Calculated properties

[DFT (r2SCAN)] La2SiO5 [P21/c]: energy separation between the two highest valence bands = 0.00 eV
[r2SCAN+rVV10] Cs2GeSe4 [C2/m]: energy separation between the two highest valence bands = 0.23 eV
[DFT (r2SCAN)] La3AgSnS7 [P6_3]: energy separation between the two highest valence bands = 0.00 eV
[r2SCAN+rVV10] C12H11NO2S2 [P-1]: energy separation between the two highest valence bands = 0.15 eV
[DFT (r2SCAN)] KCa12Si4O18(SO4)2F [R-3m]: energy separation between the two highest valence bands = 0.00 eV
[DFT (r2SCAN)] Ag6Cl5F [C2/m]: energy separation between the two highest valence bands = 0.04 eV
[r2SCAN+rVV10] ordered CsSnI0.5Cl2.5 [Amm2]: energy separation between the two highest valence bands = 1.70 eV
[r2SCAN+rVV10] Rb5SbO4Br2 [Amm2]: energy separation between the two highest valence bands = 0.34 eV
[DFT (r2SCAN)] CeRhSb [F-43m]: energy separation between the two highest valence bands = 0.00 eV
[r2SCAN+rVV10] C7H10O5 [P1]: energy separation between the two highest valence bands = 0.43 eV
[DFT (r2SCAN)] SrB2O4 [Pbcn]: energy separation between the two highest valence bands = 0.00 eV
[DFT (r2SCAN)] Rb3CuGe4 [Pmmn]: energy separation between the two highest valence bands = 0.00 eV
[r2SCAN+rVV10] C13H15ClN2O [P2_1]: energy separation between the two highest valence bands = 0.09 eV
[DFT (r2SCAN)] ordered K1.5Na0.5CuH3 [P-3m1]: energy separation between the two highest valence bands = 0.00 eV
[r2SCAN+rVV10] Cs6OCl4 [R-3c]: energy separation between the two highest valence bands = 0.00 eV
[r2SCAN+rVV10] KRaTaS4 [P2_1/m]: energy separation between the two highest valence bands = 0.00 eV
[r2SCAN+rVV10] C12H9ClN4O3 [Cc]: energy separation between the two highest valence bands = 0.00 eV
[r2SCAN+rVV10] C15H12N4OS [P-1]: energy separation between the two highest valence bands = 0.28 eV
[r2SCAN+rVV10] C30H28N2O4S4 [P-1]: energy separation between the two highest valence bands = 0.83 eV
[r2SCAN+rVV10] CsErZnSe3 [Cmcm]: energy separation between the two highest valence bands = 0.07 eV
[r2SCAN+rVV10] TlSbTe2 [R-3m]: energy separation between the two highest valence bands = 1.38 eV
[r2SCAN+rVV10] Ag2HgIBr3 [Cm]: energy separation between the two highest valence bands = 0.15 eV
[DFT (r2SCAN)] kotoite-type Mg3(BO3)2: energy separation between the two highest valence bands = 0.00 eV
[DFT (r2SCAN)] ordered K1.5Na0.5WO4 [C2/c]: energy separation between the two highest valence bands = 0.00 eV
[DFT (r2SCAN)] RbTeF5 [Pnma]: energy separation between the two highest valence bands = 0.00 eV
[DFT (r2SCAN)] Dy4Si3S12 [P21/c]: energy separation between the two highest valence bands = 0.00 eV
[DFT (r2SCAN)] Cd3GeO5 [P4/nmm]: energy separation between the two highest valence bands = 0.00 eV
[r2SCAN+rVV10] Bi4GeS7 [P-3m1]: energy separation between the two highest valence bands = 0.01 eV
[DFT (r2SCAN)] B-V2O5 [C2/c]: energy separation between the two highest valence bands = 0.18 eV
[DFT (r2SCAN)] Cd3PtO2(BO3)2 [C2/m]: energy separation between the two highest valence bands = 0.29 eV
[DFT (r2SCAN)] BaPdUO6 [P-31c]: energy separation between the two highest valence bands = 0.00 eV
[r2SCAN+rVV10] Fr5AuH4 [Immm]: energy separation between the two highest valence bands = 0.09 eV